Computed values

Within r2SCAN+rVV10//rev-vdW-DF2, *SiHCH$_{2}$CHCH$_{2}$ → *CH$_{2}$CHCH$_{2}$ + *SiH on the Si-terminated (111) facet of NiSi$_{2}$ (remark: not checked against measurements) is found to have a reaction energy relative to isolated adsorbed species, without coadsorbate interactions of 0.47 eV.

Within scalar-relativistic CCSD(T), a pair of neutral Br and Sr atoms in vacuum (lowest-energy state found, classical scattering from the repulsive branch, as a function of c.m. collision energy) (remark: not checked against measurements) is found to have a momentum transfer cross-section σ$_{mt}$ at a collision energy of 100 eV of 5.03 Å², a momentum transfer cross-section σ$_{mt}$ at a collision energy of 300 eV of 2.96 Å², a momentum transfer cross-section σ$_{mt}$ at a collision energy of 1000 eV of 1.52 Å² and a momentum transfer cross-section σ$_{mt}$ at a collision energy of 3000 eV of 0.800 Å².

The As–vacancy pair in diamond (carbon) (charge -1, atom: As with 6 C at 1.99 Å, part of the defect) was studied in PBEsol ΔSCF on r2SCAN geometries (remark: such values missed their lab check), where its ΔE$_{B}$(As 3d) relative to As_C (q = +1) equals -3.19 eV.

Within HSE06, aluminum-doped tetragonal HfO$_{2}$ (space group P42/nmc) with Al on 18.8% of its cation sites and compensating vacancies on 4.69% of its O sites (stress-free, Hf$_{26}$Al$_{6}$O$_{61}$ SQS supercell, one configuration) (remark: the same calculation in r2SCAN+rVV10 missed its lab check; the tetragonal cell is distorted, and is tetragonal only on average) is found to have a direction-averaged clamped-strain static permittivity of 23.3, a smallest principal component of the clamped static dielectric tensor of 17.8, a middle principal static relative permittivity at fixed strain of 23.2 and a maximum principal value of the clamped static dielectric tensor (constant strain) of 29.0.